First-principles data

CaAu2GaAl, (100) film, about 8 Å thick, with Zn for the outermost Al by HSE -> density of states within about 0.2 eV of the Fermi energy 0.440 states/eV per atom
AsGeRu2Sr (I4mm, no. 107), substitutional Au impurity at the Ru site, 1-in-10 replacement by BLYP (remark: doubtful: it includes the strain energy of another functional's geometry) -> substitution energy E_sub 0.54 eV
AlGe2InSr (P3m1, no. 156), (11-20) slab, 4.4 Å thick by HSE12s -> electron affinity (EA) 3.45 eV
CaCuGa2Pd (I-4m2, no. 119), (100) slab, 6.4 Å thick by GGA-PBEsol -> surface energy 1.11 J/m2
BiCdClS2 (C2/m, no. 12), substitutional Te impurity at the Cl site, 1-in-6 replacement by HSE -> unit-cell edge length a 13.01 Å, lattice constant b 3.987 Å, length of lattice vector c 9.712 Å, average nearest-neighbor distance at the 2-coordinate dopant site 2.912 Å, relative change in volume per atom 2.343 %
Ba2SrZn (P4mm, no. 99), (110) slab, 11.4 Å thick by GGA-PBEsol -> surface energy 0.42 J/m2
Ge2Si4Sn (P1, no. 1), substitutional Sb impurity at the Sn site (next to 1 Ge, 1 Si and 2 Sn), 1-in-4 replacement by GGA-PBEsol -> density of states within about 0.4 eV of the Fermi energy 0.198 states/eV per atom
Ta11CdS24 (P-62m) by r2SCAN+D3(BJ) -> density of states within about 0.4 eV of the Fermi energy 0.452 states/eV per atom
Br5Cs2HfI (I4mm, no. 107) by PET-OMat-S+D3(BJ) (machine-learned potential) -> elastic tensor component C44 8.12 GPa, ν (Hill average) 0.284, aggregate compressional wave velocity VP 2.049 km/s, S-wave velocity of the polycrystalline material 1.125 km/s, Debye temperature from elastic constants 111.8 K
Ba2CaTe4Y (P2/m, no. 10), neutral Te vacancy defect (next to 3 Ba, 2 Ca and 1 Y), 32 atoms per supercell by r²SCAN -> mean outward displacement of first-shell atoms from the defect site -0.037 Å, largest displacement magnitude among host-lattice atoms 0.090 Å
Ga3PtZr2 (P6_3/mmc, no. 194), neutral Zr vacancy defect, supercell size: 36 atoms, reference: pure elements by r²SCAN -> formation enthalpy 1.99 eV
TaPtTe5 (P21/m), neutral Te vacancy (2-fold site), 28-atom cell, from the pure elements by rVV10 -> formation enthalpy 1.66 eV
MgPd2Sr (R-3m, no. 166), (11-20) slab, 6.8 Å thick by r²SCAN -> work function 3.45 eV
TaMoN (P4/nmm), As substituting for N, 6.25% As by r²SCAN -> unit-cell edge length a 3.108 Å, length of lattice vector c 7.866 Å, average nearest-neighbor distance at the 6-coordinate dopant site 2.423 Å, relative change in volume per atom 2.666 %
BaBr3Rb (Pmmn, no. 59), substitutional Cs impurity at the Rb site, 1-in-6 replacement by HSE -> calculated maximum gap around the Fermi energy 5.310 eV, calculated gap between the highest occupied and lowest unoccupied levels 5.310 eV
Al2Ga6P7Sb (P1, no. 1), neutral Ga on the P site (site 7 of 7), 32 atoms per supercell by r²SCAN -> calculated maximum gap around the Fermi energy 0.721 eV, calculated gap between the highest occupied and lowest unoccupied levels 0.000 eV
HLiPd (P4/mmm, no. 123) by HSE (remark: doubtful: it includes the strain energy of another functional's geometry) -> formation energy -0.50 eV atom⁻¹
Hf2Se3 (C2/c, no. 15), (010) slab, 5.6 Å thick by PET-OMat-S (machine-learned potential) -> surface energy 0.63 J/m2
CdInSbSe, (11-20) slab, approximately 9 Å thick, indexed in the unit cell of the ordered structure by HISS+SOC -> calculated band-gap energy 1.93 eV
B2CRh2Y (I4/mmm, no. 139), (100) slab, 3.7 Å thick by r²SCAN -> surface energy 1.99 J/m2
Si4TiZr7 (Amm2, no. 38) by GGA-PBEsol -> mean atomic volume 18.4 A^3/atom
C3Hf2V (I4/mmm, no. 139), (001) slab, 13.3 Å thick by PET-OMAD-S (machine-learned potential) -> surface energy 1.67 J/m2
Ca2MnSe4Sn (P2/m, no. 10), neutral Sn on the Se site (next to 3 Ca, 1 Mn and 2 Sn), supercell size: 32 atoms, reference: pure elements by r2SCAN+rVV10 -> formation enthalpy 3.88 eV
BiCu4Mg (F-43m, no. 216), substitutional Sn impurity at the Bi site, 12.5% Sn doping by GGA-PBEsol -> density of states within about 0.4 eV of the Fermi energy 0.292 states/eV per atom
In2Ga4P5As (R3), S substituting for P (next to 4 Ga), 1 in 10 by MACE-MPA-0 (machine-learned potential) -> substitution energy E_sub -0.08 eV
Cd2HgS3 (P3m1, no. 156), (11-20) slab, 8.3 Å thick by SCAN -> electron affinity (EA) 4.52 eV
MgPt5Pd2 (I4/mmm), (100) surface, 3.9 Å film by BEEF-vdW (remark: doubtful: it includes the strain energy of another functional's geometry) -> surface energy 1.75 J/m2
AlO3Sn (P-31m, no. 162), (10-10) slab, 8.6 Å thick by r2SCAN+D3(BJ)-ATM -> electron affinity (EA) 4.69 eV
TlNO2 (P3121), (10-10) surface, 6.4 Å film by r²SCAN -> calculated band-gap energy 2.00 eV
strontium borophosphate (P3_1, no. 144) by HSE -> calculated maximum gap around the Fermi energy 7.420 eV, calculated gap between the highest occupied and lowest unoccupied levels 7.420 eV
Ba8H2OSb4 (I4/mmm, no. 139), neutral H vacancy defect, supercell size: 30 atoms, reference: pure elements by LAK (remark: doubtful: it includes the strain energy of another functional's geometry) -> formation enthalpy 1.10 eV
Al3FeGa3Zn2 (P-62m, no. 189) by GGA-PBEsol -> density of states within about 0.4 eV of the Fermi energy 0.471 states/eV per atom